BaIrPtGa2 (P4/nmm), neutral platinum-on-iridium antisite, 30-atom supercell, referenced to the pure elements
functional: r2SCAN+SOC
remark: doubtful: it includes the strain energy of another functional's geometry
ΔE_f: -0.8 eV